Within BEEF-vdW, monoclinic C3H9Br2ITe in C2/c, #15 (remark: doubtful: it includes the strain energy of another functional's geometry) is found to have a formation energy per atom of -0.21 eV atom⁻¹. Within PBEsol, trigonal FrKNaP in P-3m1, #164 is found to have a formation energy per atom of -0.25 eV atom⁻¹. Cs2GeCl5Br in I4mm was studied in r2SCAN, where its formation energy per atom equals -1.61 eV atom⁻¹. rhombohedral As2S2Se in R3m, #160 was studied in RPA@r²SCAN (remark: doubtful: it includes the strain energy of another functional's geometry), where its formation energy per atom equals -0.12 eV atom⁻¹. Within SCAN, monoclinic Al4Te3Se3 in Cm, #8 (remark: doubtful: it includes the strain energy of another functional's geometry) is found to have a formation energy per atom of -0.75 eV atom⁻¹. monoclinic Pb5Se7 in C2/m, #12 was studied in PBEsol, where its formation energy per atom equals -0.27 eV atom⁻¹. trigonal Nb3CrAl2B2 in P3m1, #156 was studied in PBEsol, where its formation energy per atom equals -0.34 eV atom⁻¹. Within r2SCAN, FeCuNi3 in Imm2 is found to have a formation energy per atom of -0.01 eV atom⁻¹. Within vdW-DF-cx, orthorhombic FeB2 in Pmmn, #59 (remark: doubtful: it includes the strain energy of another functional's geometry) is found to have a formation energy per atom of -0.32 eV atom⁻¹. tetragonal SrLiSeF in P4/nmm, #129 was studied in HSE06, where its formation energy per atom equals -2.63 eV atom⁻¹. Within MACE-MPA-0 (machine-learned potential), LaGaO in P4/nmm is found to have a formation energy per atom of -2.12 eV atom⁻¹. monoclinic Pt16BiSb in C2/m, #12 was studied in SOGGA11, where its formation energy per atom equals -0.06 eV atom⁻¹. Within r2SCAN, ScLuAl2O6 in P-3m1 is found to have a formation energy per atom of -3.58 eV atom⁻¹. FeMnCo2Pt8 in P-31m was studied in r2SCAN, where its formation energy per atom equals -0.20 eV atom⁻¹. Within r²SCAN+SOC, hexagonal PtAs in P63/mmc, #194 is found to have a formation energy per atom of -0.24 eV atom⁻¹. Within r2SCAN, hexagonal Sc3CoIn in P63/mmc, #194 is found to have a formation energy per atom of -0.34 eV atom⁻¹.